rutile SnO2 (P42/mnm), Ni on Sn's site, charge -1, spin 3/2, about D2h symmetry, nucleus: Ni with 6 O at 2.00 to 2.03 Å, part of the defect and with the most spin by PBEsol on HSE06 geometries (remark: transition-metal guests' couplings missed their lab check; the ground state is unsure; much of the isotropic part may be the PAW potential's error; the orbital term is left out, and may be large) → isotropic ⁶¹Ni hyperfine coupling a 50.9 MHz